Calculated properties

1. Ta9VO25 (I-4, tetragonal): r2SCAN energy above hull (E_hull) 0.0 meV atom⁻¹, cohesive energy per atom 7.26 eV atom⁻¹, theoretical density 7.29 g/cm³, heat of formation with spin-orbit effects included -3.046 eV atom⁻¹
2. Zr2CuSi4 (Cmcm), neutral Zr vacancy, site 4c at 0 0.05 0.25, Zr-rich: r2SCAN unrelaxed formation energy E_f 4.86 eV, change in net magnetic moment 0.0 μ_B
3. Ca2AlTaO6 (P21/c, monoclinic), (10-1) surface plane, outermost layer half a layer of O, subsurface half a layer of O, O, Ca2AlTa, O and 2 O: r2SCAN change in distance of the outermost O atoms from the slab midplane on relaxation -0.15 Å
4. rhombohedral Al4C3, aluminum self-interstitial: DD-RSH-CAM (remark: further charges may be stable) (3+/2+) triple donor level above the valence band 1.12 eV, (3+/2+) triple donor level below the conduction band 1.19 eV, (2+/1+) double donor level above the valence band 1.59 eV, (2+/1+) double donor level below the conduction band 0.72 eV, (1+/0) donor level above the valence band 2.30 eV, (1+/0) donor level below the conduction band 0.02 eV
5. NbCrGe (P-62m), dilute B solute on Ge's site: r2SCAN (remark: with a chemical potential of -0.04 eV for the replaced atom) enthalpy of solution from the pure element -0.39 eV
6. SrWON2 (P1), Sr on W's site, site 1a at 0.64 0.62 0.11: r2SCAN with HSE06 band edges (remark: further charges may be stable) ZPL of the conduction-band-to-defect transition (initial charge state 0) 0.86 eV, relaxation energy E_rel (electron capture, initial charge 0) 0.56 eV, avg. phonon energy (e⁻ capture at q = 0) 98 meV, classical barrier for nonradiative electron capture in the 0 charge state 0.04 eV
7. K6Pb2O5 (P-1, triclinic), (12-2) surface plane, outermost layer O, subsurface K6Pb2O4, from the bulk band edges: r2SCAN valence band maximum below the vacuum level 3.33 eV
8. C21H14BrClN2 (P-1, triclinic), vacancy on the bromine sublattice: DD-RSH-CAM (0/1−) acceptor level above the valence band 3.94 eV, (0/1−) acceptor level below the conduction band 1.43 eV
9. γ-In2Se3, (10-10) surface plane, outermost layer Se, subsurface half a layer of Se, 2 In, half a layer of Se and Se, from the bulk band edges: HSE06 valence band maximum below the vacuum level 5.98 eV
10. La2Si2O7 (C2/m, monoclinic), (31-1) surface plane, outermost layer Si, subsurface LaO, from the bulk band edges: HSE06 electron affinity 0.47 eV
11. HgGa4Sb4Te (R3m), (0001) surface, ending in half a plane of Hg over Te, from the bulk band edges: HSE06 electron affinity 4.27 eV
12. ordered SrSe0.2S0.8 (C2/m, monoclinic), chromium dopant on a strontium site, 4i site at (0.2, 0, 0.8), under the growth conditions most favorable for the defect: r2SCAN+rVV10 with HSE06 band edges defect formation energy at mid-gap 1.38 eV
13. GeAt4O12 (P-1, triclinic), terbium dopant on an astatine site, Wyckoff position 2i (0.01, 0.72, 0.33), chemical potentials set by the decomposition products: r2SCAN with HSE06 band edges (remark: further charges may be stable) defect formation energy at mid-gap 2.23 eV
14. PrCuPb (P63/mmc, hexagonal), (0001) surface plane, outermost layer half a layer of Pr, subsurface CuPb: r2SCAN average surface stress (f_xx + f_yy)/2 (positive in tension) 0.0 N/m
15. La6OsI10 (P-1, triclinic), (011) surface plane, outermost layer I, subsurface I (out of LaI), I, La (out of LaI), La and La, from the bulk band edges: r2SCAN+rVV10 valence band maximum below the vacuum level 4.08 eV
16. In2Ti2O7 (C2/m, monoclinic), (110) surface plane, outermost layer O, subsurface O and In: r2SCAN surface energy σ 1.12 J m-2
17. ZnAl10O16 (R3m): r2SCAN with HSE06 band edges p-type doping limit above the VBM 2.49 eV
18. Cu2GaAlO4 (P-3m1, trigonal), fluorine dopant on an oxygen site, Wyckoff position 2d (1/3, 2/3, 0.09), most favorable growth conditions for the defect: r2SCAN with HSE06 band edges formation energy in the +1 charge state with the Fermi level at the valence band maximum 0.55 eV, formation energy in the 0 charge state with the Fermi level at the valence band maximum 3.34 eV, formation energy in the -1 charge state with the Fermi level at the valence band maximum 6.49 eV
19. TiVN2 (P4/mmm), dilute Cu solute: r2SCAN (remark: it replaces V) heat of solution ΔH_sol at the solubility limit 1.59 eV, solute-induced volume change -0.1 Å³ per solute atom
20. Rb3NpO4(OH)2·H2O (P21/c, monoclinic), (010) surface plane, outermost layer OH, subsurface RbH, from the bulk band edges: HSE06 valence band maximum below the vacuum level 6.07 eV
21. Li2SrGeS4 (I-42m), Ge on Li's site: r2SCAN with HSE06 band edges (remark: further charges may be stable) (3+/1+) transition level above the valence band 0.44 eV, (3+/1+) transition level below the conduction band 2.80 eV, (1+/0) donor level above the valence band 2.53 eV, (1+/0) donor level below the conduction band 0.71 eV, (0/1−) acceptor level above the valence band 3.12 eV, (0/1−) acceptor level below the conduction band 0.12 eV
22. ErAl2Ge2 (P-3m1), (10-10) surface, ending in half a plane of Er over AlGe: r2SCAN average surface stress (f_xx + f_yy)/2 (positive in tension) 0.9 N/m
23. Ba4In2Te2Se5 (P4/mbm, tetragonal), nickel dopant on an indium site: r2SCAN+rVV10 with HSE06 band edges number of singly occupied orbitals in the 0 charge state 3, number of singly occupied orbitals in the -1 charge state 2, number of singly occupied orbitals in the -2 charge state 1
24. zinc-blende GaAs (F-43m, cubic), indium dopant on a gallium site neighboring a silicon dopant on an arsenic site: HSE06 (remark: In_Ga–Si_As(0) may not be converged) E_bind (> 0 is attractive) for (In(Ga)–Si(As))[0] from In(Ga)[0] + Si(As)[1−] + h⁺ 0.03 eV